Calculated properties

At the r²SCAN+rVV10 level, wz-GaN:Zn,Sn with 12.5% Zn and 12.5% Sn as percentages of all cation sites (stress-free, one quasi-random Ga36Zn6Sn6N48 cell) shows a volume per cation site of 23.66 Å³, a c/a ratio of 1.625 and a mean internal parameter u of 0.3776.
At the B2GP-PLYP-D3(BJ)//ωB97X-D3(BJ) level, the gas-phase dissociative ionization e⁻ + CoMe(CO)4 → Co(CO)4 + CH3⁺ + 2 e⁻ (remark: not checked against measurements; the double hybrid and the other functionals disagree; spin-contaminated) shows a thermochemical threshold energy at 0 K of 12.67 eV.
At the r²SCAN level, a Mg–vacancy defect pair (Mg_Al–Va_N) in aluminium nitride (in its lowest form at each charge) (remark: not checked against measurements) shows a lowest principal value of the elastic dipole (positive if it expands the crystal) (charge 0) of 2.2 eV, a middle principal value of the elastic dipole (positive if it expands the crystal) (charge 0) of 4.0 eV and a highest principal value of the elastic dipole (positive if it expands the crystal) (charge 0) of 4.7 eV.
At the r²SCAN-D4//ωB97X-D3(BJ) level, the gas-phase dissociation RhCp(CO)(PMe3) → RhCp(CO) + PMe3 (remark: not checked against measurements; a ground state's spin is unsure) shows a bond dissociation energy at 0 K of 2.72 eV.
At the scalar-relativistic r²SCAN level, an isolated system of one neutral oxygen atom and one neutral iron atom (lowest electronic state found, classical scattering by the repulsive part of the potential, O striking Fe at rest, by laboratory energy) (remark: not checked against measurements) shows a nuclear stopping cross section (at 129 eV) of 86.4 eV Å², a nuclear stopping cross section (at 386 eV) of 154 eV Å², a nuclear stopping cross section (at 1286 eV) of 260 eV Å² and a nuclear stopping cross section (at 3859 eV) of 337 eV Å².
At the HSE06 on r²SCAN+rVV10 geometries level, an isolated slab with 6 metal-atom layers built from bulk ferroelectric Pca21 ZrO2 in the (100) orientation (polar axis c, at -1.5% biaxial strain, bare) (remark: not checked against measurements; the k-mesh can miss a band edge) shows an electron affinity (from the bulk band edge, mean of both faces) of 3.14 eV.
According to r²SCAN, polar Pca2₁ HfO2 containing Pr on 6.25% of cation sites together with compensating O-site vacancies on 1.56% of O sites (stress-free, one quasi-random Hf30Pr2O63 cell, single domain, axis 1 the long one and 3 along the polarization as counted from fluorite) (remark: not checked against measurements) has an elastic constant C44 of 90 GPa, an elastic constant C55 of 79 GPa and an elastic constant C66 of 116 GPa.
According to DD-PBE0 on HSE06 geometries, F on O's site next to Mg on Si's site in alpha-quartz SiO2 (P3221) (charge 0, spin 1/2, about C1 symmetry, nucleus: Mg with 3 O at 1.82 to 1.99 Å and 1 F at 1.95 Å, part of the defect, 1.99 Å from the atom with the most spin) (remark: HSE06, which gave the structure, may spread the hole too far; the isotropic part lacks core polarization) has an isotropic ²⁵Mg hyperfine coupling a of 3.04 MHz and an axial ²⁵Mg hyperfine coupling b (A∥ = a + 2b) of -0.29 MHz.